* ordered W<sub>0.75</sub>Mo<sub>0.25</sub>S<sub>2</sub> (space group P-6m2), In<sub>W</sub> defect (site 2 of 2), 1 in 12: PBE+D3(BJ) (remark: doubtful) net spin moment of the cell 0.150 μB, largest spin moment on one atom 0.018 μB
* chalcopyrite copper indium sulfide, Mn<sub>Cu</sub> defect, 1 in 8: PBE (remark: doubtful: the moment doesn't fit the electron count, so bands are partly filled on this k-mesh) net spin moment of the cell 4.666 μB, largest spin moment on one atom 3.856 μB
* ZnMgGe<sub>2</sub>O<sub>6</sub> (space group R3), V<sub>Zn</sub><sup>×</sup> defect, 40-atom cell: PBEsol net spin moment of the cell 2.001 μB, largest spin moment on one atom 0.202 μB
* SbPbBiO<sub>6</sub> (space group P312), Sb<sub>i</sub><sup>×</sup> defect, 27-atom cell: r2SCAN (remark: doubtful) net spin moment of the cell 1.001 μB
* PtCs<sub>2</sub>C<sub>2</sub> (space group P-3m1), Ir<sub>Pt</sub> defect, 1 in 6: PBEsol (remark: doubtful) net spin moment of the cell 1 μB, largest spin moment on one atom 0.456 μB
* BAlN2 (space group P-4m2), O substituting for N, under -1% of biaxial strain in the (001) plane (on the ordered crystal's own axes), 6.25% O: PBEsol (remark: doubtful: the moment doesn't fit the electron count, so bands are partly filled on this k-mesh) net spin moment of the cell 0.594 μB, largest spin moment on one atom 0.061 μB
* β-gallium(II) sulfide, Zn<sub>Ga</sub> defect, under +0.8% of biaxial strain in the (0001) plane, 1 in 16: PBE+D3(BJ) (remark: doubtful) net spin moment of the cell 0.221 μB, largest spin moment on one atom 0.018 μB
* NbTaAl<sub>2</sub>O<sub>8</sub> (space group Cm), V<sub>Al</sub><sup>×</sup> defect (site 1 of 2), 36-atom cell: PBE net spin moment of the cell 2.997 μB, largest spin moment on one atom 0.443 μB
* CdZnO2 (space group P3m1), Cu substituting for Zn, under -0.75% of biaxial strain in the (0001) plane (on the ordered crystal's own axes), 1 in 9: PBEsol net spin moment of the cell 1.074 μB, largest spin moment on one atom 0.575 μB
* Cd<sub>6</sub>S<sub>5</sub>Se (space group P3m1), As<sub>Se</sub> defect, 1 in 4: PBE (remark: doubtful: the moment doesn't fit the electron count, so bands are partly filled on this k-mesh) net spin moment of the cell 0.557 μB, largest spin moment on one atom 0.338 μB
* tantala (space group Cmmm), V<sub>O</sub><sup>×</sup> defect (site 1 of 3), 28-atom cell: PBE (remark: doubtful: the moment doesn't fit the electron count, so bands are partly filled on this k-mesh) net spin moment of the cell 1.191 μB, largest spin moment on one atom 0.265 μB
* nitratine (sodium nitrate) (space group R-3c), Zn<sub>Na</sub> defect, 1 in 8: PBEsol (remark: doubtful: the moment doesn't fit the electron count, so bands are partly filled on this k-mesh) net spin moment of the cell 0.763 μB, largest spin moment on one atom 0.052 μB
* PtSnS<sub>3</sub>Se (space group Pm), vanadium-for-tin substitution, 1 in 4: PBE+D3(BJ) net spin moment of the cell 1.074 μB, largest spin moment on one atom 1.282 μB
* rhombohedral BTO, N<sub>O</sub> defect, 1 in 21: r2SCAN net spin moment of the cell 1 μB, largest spin moment on one atom 0.618 μB
* sodium peroxide (space group P-62m), V<sub>Na</sub><sup>×</sup> defect (site 1 of 2), 36-atom cell: PBE net spin moment of the cell 0.999 μB, largest spin moment on one atom 0.128 μB
* SnMg<sub>2</sub>GeO<sub>6</sub> (space group R3), V<sub>Ge</sub><sup>×</sup> defect, 40-atom cell: revTPSS net spin moment of the cell 4 μB, largest spin moment on one atom 0.512 μB